Computed values

## EuBeSiO4 [Cc]
PBE results
mass per unit volume: 4.90 g/cm³
energy above the lowest-energy combination of other phases: -2 meV atom⁻¹
cohesive energy per atom: 6.12 eV per atom

## monoclinic Tl4SiS4 [Cc]
an optimally tuned hybrid with spin-orbit coupling results
computed Eg: 2.42 eV
experiment: Tl4SiS4 (phase not stated): band gap = 2.2 eV